Calculated properties

gaseous TaO(OH)2, name: dihydroxooxotantalum by ωB97X-D3(BJ) → Ta Hirshfeld charge 0.75 e, Hirshfeld partial charge on the terminal oxygen bound to the central tantalum -0.43 e, Hirshfeld charge per hydroxo ligand -0.16 e, unpaired spin population on tantalum from Hirshfeld analysis 0.98, Hirshfeld spin population on the terminal O atom bonded to the central Ta 0.00, Hirshfeld spin per OH ligand 0.01